DFT (PBEsol) run on CsYRuH6 (space group F-43m) finished: lowest q = 0 optical phonon frequency ν_opt (minus sign if imaginary) = -104.3 1/cm, average high-frequency dielectric constant = 5.900, orientationally averaged refractive index in the long-wavelength limit = 2.429, ne − no = 0.000
r2SCAN meta-GGA run on Al4P3Bi (space group R3m) (remark: metallic, and in good metals electrons carry most of the heat; the lattice part leaves out scattering by electrons, so may be too high) finished: lowest q = 0 optical phonon frequency ν_opt (minus sign if imaginary) = 46.28 1/cm, directionally averaged lattice thermal conductivity κL at 300 K = 21.70 W m-1 K-1, lattice thermal conductivity κ⊥ (normal to c) at 300 K = 29.70 W m-1 K-1, κl,avg (300 K, no isotope scattering) = 21.70 W m-1 K-1
SevenNet-l3i5 (machine-learned potential) run on In3GaPSb3 (space group Pm), +4.5% [001]/[010] shear strain finished: lowest q = 0 optical phonon frequency ν_opt (minus sign if imaginary) = 30.25 1/cm
r2SCAN meta-GGA run on ordered In0.75Al0.25P (space group I-42m), (100) biaxial strain, ε∥ = -2.4%, ε⊥ = 0 finished: lowest q = 0 optical phonon frequency ν_opt (minus sign if imaginary) = 72.44 1/cm, average high-frequency dielectric constant = 8.693, orientationally averaged refractive index in the long-wavelength limit = 2.948
DFT (PBEsol) run on InS (space group Pnnm), (100) biaxial strain, ε∥ = +1%, ε⊥ = 0 finished: lowest q = 0 optical phonon frequency ν_opt (minus sign if imaginary) = 41.83 1/cm, average high-frequency dielectric constant = 10.40, orientationally averaged refractive index in the long-wavelength limit = 3.225
HSE06 hybrid DFT run on Sc2Co3Ga (space group R-3m) finished: lowest q = 0 optical phonon frequency ν_opt (minus sign if imaginary) = 92.44 1/cm
DFT (PBEsol) run on ordered AlP0.4As0.6 (space group R3m) finished: lowest q = 0 optical phonon frequency ν_opt (minus sign if imaginary) = 53.40 1/cm, average high-frequency dielectric constant = 8.998, directionally averaged lattice thermal conductivity κL at 300 K = 41.98 W m-1 K-1, lattice thermal conductivity κ⊥ (normal to c) at 300 K = 48.29 W m-1 K-1, κL,c(300 K) = 29.37 W m-1 K-1, κl,avg (300 K, no isotope scattering) = 41.98 W m-1 K-1
r2SCAN meta-GGA run on Ba3MgO (space group Pm-3m), +1% biaxial strain parallel to (001) finished: lowest q = 0 optical phonon frequency ν_opt (minus sign if imaginary) = 28.83 1/cm
MACE-MPA-0 (machine-learned potential) run on Rh4As4Te3S (space group Cm), with the lattice vectors of Rh4As4Se3S finished: lowest q = 0 optical phonon frequency ν_opt (minus sign if imaginary) = 99.00 1/cm
DFT (PBEsol) run on HfTiZnIn (space group P4mm), (001) biaxial strain, ε∥ = +2.4%, ε⊥ = 0 (remark: doubtful: differences from other cells or methods may come from unequal k-meshes, smearings or other settings) finished: lowest q = 0 optical phonon frequency ν_opt (minus sign if imaginary) = 86.95 1/cm
r2SCAN meta-GGA run on ReFePd (space group P3m1) (remark: not the ground state; doubtful) finished: lowest q = 0 optical phonon frequency ν_opt (minus sign if imaginary) = 78.30 1/cm
DFT (PBEsol) run on Na2PbI4 (space group Cmmm), -1.2% biaxial strain in the (001) plane finished: lowest q = 0 optical phonon frequency ν_opt (minus sign if imaginary) = 29.67 1/cm, average high-frequency dielectric constant = 4.513, orientationally averaged refractive index in the long-wavelength limit = 2.124